Computed values

trigonal NbMo2S3Se3 (No. 156) (+0.5% uniaxial strain along [1-100]) was studied in r2SCAN+D3(BJ), where its cell parameter a equals 3.300 angstrom, its cell parameter along the c axis equals 18.73 angstrom, its crystal density equals 5.827 g/cm^3, its average nearest-neighbor distance ⟨dNN⟩ equals 2.467 angstrom, its shortest S–X distance (X in the first shell) equals 2.420 angstrom and its longest center-to-vertex distance in the S coordination polyhedron equals 2.447 angstrom.
Within PBEsol, SnPTe3 (P-1) is found to have an electronic density of states near the Fermi level (within about 0.4 eV) of 0.345 states/eV per atom and a ΔE relative to the P21/m configuration of 21.93 meV/atom.
tetragonal Ca5Bi2O2 (No. 123) was studied in GW (G0W0 from HSE06), where its onset energy of strong light absorption (abs. coeff. 10/μm) equals 2.630 eV, its reflectivity at 589 nm equals 24.44 %, its refractive index at 589 nm equals 2.955, its extinction coefficient k at 589 nm equals 0.028, its refractive index at 193 nm equals 1.425 and its extinction coefficient k at 193 nm equals 2.271.
Within MS2, tetragonal Cs2HI (No. 127) (-0.5% biaxial strain in the (001) plane) is found to have a conduction-band effective mass of 0.70 m_e.